Simulation summary

We ran DFT (PBE) on Cd₃ZnTeSe₃ in R3m and found that its energy of mixing from Cd3ZnTe4 and Cd3ZnSe4 in the P-43m structure is 11.98 meV/atom and its hole mass (harmonic mean over directions) is 0.160 m_e.